Calculated properties

## cubic Ag4MgCa (space group F-43m, #216)
PBEsol results
average DOS within approximately ±0.2 eV of the Fermi level: 0.525 states/eV per atom
GH: 26.83 GPa
Hill-averaged Young's modulus: 71.97 GPa
elastic stiffness constant C11: 101.3 GPa
elastic stiffness constant C12: 62.73 GPa
elastic stiffness constant C44: 33.44 GPa

## Mg2ZrRh4Ge (space group P4/mmm)
r2SCAN+SOC results
volume: 15 Å³ per atom